{"compound": "unsupported (100) nanosheet comprising 8 cationic layers of orthorhombic Pca21-HfO2", "system": "bulk P along [001], H2O surface density of 2 per 25 Å² on each of the two faces", "method": "one-shot HSE06 on r²SCAN+rVV10 orbitals and geometries", "remark": "the same calculation in r2SCAN+rVV10 missed its lab check", "specific surface energy (mean of both faces, relative to the crystal and free H2O at 0 K) [J m⁻²]": 0.02, "integral adsorption energy per H2O, starting from the uncovered film (negative for exothermic uptake) [eV]": -1.194}
{"compound": "substrate-free Hf0.5Zr0.5O2 film 8 cation layers thick, cut parallel to the (011) plane of the monoclinic P21/c crystal", "system": "alternating planes of hafnium and zirconium, subjected to a biaxial strain of -1.5%, pristine surfaces", "method": "PBEsol on r²SCAN+rVV10 geometries", "remark": "not checked against measurements", "specific surface energy (mean of both faces, relative to the equally strained crystal) [J m⁻²]": 1.58, "relative energy (unstrained monoclinic P21/c bulk taken as zero) [meV per cation]": 465.2, "ΔE_bulk of the parent crystal at the same strain vs. the strain-free m-phase (P21/c) [meV per cation]": 14.8, "magnitude of the vacuum-level step across the film [eV]": 0.11}